Computed values

formula	space group	case	theory	remark	result
amorphous oxide with a metal composition of In:Ga:Zn = 2:1:2	-	O atom (bonded to 2 Ga and 1 Zn at 1.79 to 1.98 Å), quenched structure 3, no defects	r²SCAN	such values missed their lab check; a learned potential made the glass	¹⁷O quadrupole coupling C_Q (eQV_zz/h) 2.75 MHz; quadrupole asymmetry parameter η 0.84
pseudomorphic Zn on Al(100)	-	-	PBEsol	the same calculation in r2SCAN+rVV10 missed its lab check on wetting	ΔEf (ML 1) per atom vs. unstrained bulk metal, negative for wetting 0.02 eV; differential formation energy per atom of monolayer 2 (reference: unstrained bulk metal) 0.06 eV; differential formation energy per atom of monolayer 3 (reference: unstrained bulk metal) 0.02 eV; formation energy of the first monolayer per unit area, from the bulk metal and the bare substrate 0.04 J/m2; per-atom atomization energy of the first adsorbed monolayer, to free atoms and the bare substrate 1.56 eV; subsurface burial energy of the first monolayer, per atom (negative if burial is favored) 0.03 eV
non-polar orthorhombic HfO2 (space group Pbcn) doped with 18.8 cat.% Sb and charge-balanced by oxygen vacancies on 4.69% of oxygen sites	-	stress-free, Hf26Sb6O61 SQS supercell, one configuration	PBEsol	not checked against measurements	smallest of the three pseudocubic lattice parameters 4.983 angstrom; intermediate axis length of the pseudocubic unit cell 5.209 angstrom; long-axis lattice parameter of the pseudocubic cell 5.610 angstrom
LuPd2Si	Pnma	DFT structure at the r2SCAN level, a axis longest and c shortest	HSE06	-	G/A (ballistic) across (111) 0.237 ×10¹⁵ S/m²
amorphous In-Zn oxide (In:Zn = 1:1)	-	O atom (neighbours Zn at 1.93 Å (which has 4 O), Zn at 1.96 Å (4 O), Zn at 2.01 Å (4 O), In at 2.22 Å (6 O)), defect-free, quenched sample 3	r²SCAN	not checked against measurements; a learned potential made the glass	initial-state O 1s core-level shift (CLS) from the mean O binding energy in the defect-free film -0.21 eV
Mo(110) with half a monolayer of O adsorbed at three-fold hollows in a (2×1) pattern	-	N atom (bonded to 2 C and Zr, and to Mo of the surface; one of 3 alike) of intact adsorbed ZrCp(NMe2)3, θ = 0.89 nm⁻²	PBEsol ΔSCF on r2SCAN+rVV10 geometries	its lab check passed, but had no case like this; at best metastable, as a reacted form is lower	N 1s core-electron binding energy (CEBE) from EF on a scale anchored to one measured line 398.11 eV
GaN	-	gallium on the nitrogen site, N↑ − N↓ equivalent to 2 μB at q = +2 and 3 μB at q = +1	HSE06	such energies were too low in their lab check	classical (Franck-Condon) emission energy for radiative electron capture at charge +2 1.21 eV; vertical optical ionization energy, electron to the conduction band, initial charge state +1 2.62 eV; vertical luminescence energy for valence-band hole capture, initial defect charge +1 0.59 eV; vertical optical transition energy for hole ionization at q = +2 2.01 eV
amorphous oxide with a metal composition of In:Ga:Zn = 2:1:1	-	O atom (bonded to 2 In and 1 Ga; 2.90 Å from the defect) at an O vacancy holding one H (charge +1; as H on metal; the missing O was bonded to 1 In and 2 Ga; nearest metals In at 1.9 Å, Ga at 2.4 Å, Ga at 2.7 Å, Zn at 3.2 Å and Zn at 3.3 Å)	r²SCAN	not checked against measurements; a learned potential made the glass; without the cell's charged background, about 0.2 eV higher per unit of positive charge; with the core hole its sign may differ	initial-state O 1s core-level shift (CLS) from the mean O binding energy in the defect-free film -0.15 eV; initial-state O 1s core-level binding energy shift relative to the same atom in the defect-free structure 0.10 eV
(Ge, Ti) co-doped monoclinic Hf0.5Zr0.5O2 (P21/c) with 6.25% Ge and 6.25% Ti on the cation sites	-	stress-free, Hf14Zr14Ge2Ti2O64 SQS supercell, one configuration	r²SCAN	not checked against measurements	theoretical band-gap energy (counting any defect levels) 3.4 eV
subsurface F migration toward the (0001) surface of Ru	-	1.7 F atoms/nm², from its most stable site 2.15 to 4.3 Å deep to that on the surface	RPBE + harmonic transition-state theory on rescaled rev-vdW-DF2 geometries and vibrations	not checked against measurements	log₁₀[k(200 °C)/s⁻¹] -1.0; log₁₀[k(300 °C)/s⁻¹] 1.4; log₁₀[k(400 °C)/s⁻¹] 3.1
HCHO adsorbed on H-terminated Si(111), with one H on each top Si atom	-	molecular adsorption, coverage 0.87 nm⁻²	rev-vdW-DF2//r2SCAN+rVV10	not checked against measurements	energy of adsorption, negative when adsorption is favorable -0.14 eV
low quartz (SiO2)	-	beryllium-for-silicon substitution, charge -1, spin 1/2, about C1 symmetry, nucleus: O with 1 Si at 1.61 Å and 1 Be at 1.65 Å, with the most spin	PBEsol on HSE06 geometries	the sign means little, as η is near 1	nuclear quadrupole coupling constant of ¹⁷O 6.95 MHz
amorphous oxide with a metal composition of In:Ga:Zn = 1:1:2	-	O atom (bonded to 2 In, 1 Ga and 2 Zn at 2.05 to 2.32 Å), quenched structure 6, no defects	LAK on r2SCAN geometries	such values missed their lab check; a learned potential made the glass	¹⁷O quadrupole coupling C_Q (eQV_zz/h) 2.52 MHz
gaseous RuOCl⁻	-	quintet, anion of: chlorooxoruthenium	PBE0-D3(BJ)//ωB97X-D3(BJ)	-	triplet–quintet electronic energy gap, E(triplet) − E(quintet) 0.42 eV
Mg/Nb co-substituted wurtzite GaN with cation-site fractions of 25% Mg and 12.5% Nb	-	zero pressure, single Ga30Mg12Nb6N48 SQS realization, uniform (no nucleation or domain walls) switching through the layered hexagonal structure	r2SCAN+rVV10	-	average volume per cation in the transition-state structure 22.83 Å³; c/a ratio at the transition state 1.323; theoretical band-gap energy (at the transition state) 1.3 eV
lone Li atom on a substrate-free h-BN monolayer having a single vacancy at an N site	-	-	r2SCAN+rVV10	not checked against measurements	out-of-plane diffusion barrier across the sheet from the top side, from the landing site 2.97 eV; energy barrier for penetration through the sheet from below, measured from the landing site 2.97 eV
electron-impact fragmentation of SnOI2 gas into a rearranged SnOI⁺ cation and the atomic anion I⁻	-	-	r2SCAN-D4//ωB97X-D3(BJ)	not checked against measurements	thermodynamic threshold energy at 0 K 6.62 eV
AlN(0001) covered by 3/4 ML NH2 + 1/4 ML NH3 at Al atop sites	-	band of the N-H stretch of hydrogen-bonded NH3 bonded to Al (the lower in wavenumber of 2 such; 3 modes per cell), cell area 1.0 nm²	rev-vdW-DF2	the slab has an unscreened polarization field	intensity-weighted mean harmonic frequency 2848 cm⁻¹
an adlayer of CH3O on Al-terminated RuAl(100)	-	1.07 nm² cell	r2SCAN+rVV10//rev-vdW-DF2	not checked against measurements; the surface itself rearranges; at best metastable in rev-vdW-DF2; a forced packing, past saturation	integral formation energy per adsorbate at 13.0 nm⁻² coverage, vs. CH4(g), H2O(g) and H2(g) 0.71 eV
sapphire (Al2O3)	-	arsenic-for-oxygen substitution, charge 0, spin 1/2, about C2 symmetry, nucleus: O with 4 Al at 1.85 to 1.95 Å, 2.96 Å from the atom with the most spin, mean of 2 alike	HSE06	-	¹⁷O A-tensor eigenvalue of smallest magnitude -6.34 MHz; oxygen-17 hyperfine interaction tensor eigenvalue with the middle absolute value -6.36 MHz; largest-magnitude principal value of the ¹⁷O hyperfine tensor -13.3 MHz; A_iso^core(¹⁷O) 1.60 MHz
gas-phase protolysis ScCp3 + HCl → ScCp2Cl + CpH	-	-	ωB97X-D3(BJ)	-	ΔSr(T = 298 K, P = 1 bar) 61.9 J/(mol K); ZPE correction to ΔH_rxn 7.4 kJ mol⁻¹
N2 adsorption complex on an isolated two-dimensional MoS2 single layer	-	molecular adsorption, coverage 0.72 nm⁻²	r2SCAN+rVV10	-	Bader net charge on the adsorbed molecule or its fragments -0.01 e; adsorbate-induced shift of the vacuum level -0.01 eV
SiC	P63mc	shear displacement of 1/3[2-1-10] across the (0001) slip plane, 4H, shuffle-set plane, εzz = −3% (z along the plane normal, tension positive), enthalpy at the corresponding fixed σzz	HSE06 on r2SCAN geometries	not checked against measurements	unstable stacking fault energy γ_usf with relaxation only normal to the slip plane 4500 mJ/m²
HfO2	Pca21	vacancy of O, on the O site with 4 Hf neighbours at a mean 2.18 Å, net spin 1 μB at charge -1 and 0 μB at charge -2	DD-r2SCAN	such barriers missed their lab check, and real ones can be far lower	height of the crossing point above the initial-state minimum in the configuration coordinate diagram, electron capture at q = -1 0.01 eV; electron capture barrier from Marcus theory (initial charge state -1) 0.00 eV
polar orthorhombic (Pca21) ZrO2 with Ba on 3.12% of the cation sites and Nb on 6.25% of the cation sites	-	zero external stress, one Zr29Nb2BaO64 SQS supercell, one domain, index 1 for the long axis and 3 for the polar axis, pointing along P relative to fluorite	r2SCAN+rVV10	not checked against measurements	C11 337 GPa; C22 362 GPa; C33 338 GPa; C23 119 GPa; C13 96 GPa; C12 133 GPa
reaction Ti(CH3CH(CH3)O)4(g) + 5 Al(CH3)3(g) → TiAl(s) + 4 Al(CH3CH(CH3)O)(CH3)2(g) + 7/3 CH3CCH(g) + 35/6 H2(g)	-	-	rev-vdW-DF2	this method missed its lab check, putting depositions too far uphill	ΔE_rxn (electronic) 6.58 eV; reaction free energy at 200 °C with each gas at 1 bar 2.29 eV; reaction free energy at 300 °C with each gas at 1 bar 1.59 eV; reaction free energy at 400 °C with each gas at 1 bar 0.89 eV
amorphous Ga-Zn mixed oxide with a molar Ga-to-Zn ratio of 1:1	-	Ga atom (bonded to 5 O at 1.84 to 2.06 Å), quenched structure 1, no defects	r²SCAN	such values missed their lab check; a learned potential made the glass	gallium-71 quadrupolar coupling C_Q -11.1 MHz; quadrupole asymmetry parameter η 0.36
free-standing (111) slab of polar orthorhombic (Pca21) Hf0.5Zr0.5O2 with 5 cation layers	-	polar axis: c, cation order: alternating Hf/Zr planes, biaxial strain: +1.5%, adsorbates: none	r2SCAN on r2SCAN+rVV10 geometries	not checked against measurements; includes the effect of the field from its faces' net charge	(E_slab − N·E_bulk)/(2A), with E_bulk at the same strain as the slab 1.447 J/m2; E_rel (ref. bulk m-phase, P21/c, at zero strain) 488.1 meV per cation
gaseous ZrPhCl3⁺	-	doublet, cation of: trichloro(phenyl)zirconium	ωB97X-D3(BJ)	-	Hirshfeld atomic charge of Zr 0.70 e; Hirshfeld charge on the phenyl ligand 0.57 e; Hirshfeld charge on each Cl atom -0.09 e; Zr Hirshfeld spin population 0.08; Hirshfeld spin population on the phenyl ligand 0.90; Hirshfeld Nα − Nβ for each Cl atom 0.00
reaction SiH2N(C(CH3)(NCH(CH3)2))(CH(CH3)2)* → iPr-amd* + SiH2* on Ni/Si-terminated NiSi(010) (axes b < a < c)	-	iPr-amd: N,N'-diisopropylacetamidinate	RPBE//rev-vdW-DF2	-	ETS − EIS, with the adsorbed reactant as initial state 1.03 eV
decomposition of the NO adsorbate to N and O adatoms on mixed Co/Si-terminated CoSi(100)	-	-	rev-vdW-DF2	this method missed its lab check	ETS − EIS, with the adsorbed reactant as initial state 0.94 eV
gas-phase dissociative electron attachment e⁻ + SnMe3(NH2) → SnMe2(NH2) + CH3⁻	-	-	B2GP-PLYP-D3(BJ)//ωB97X-D3(BJ)	not checked against measurements	thermodynamic threshold energy at 0 K 2.84 eV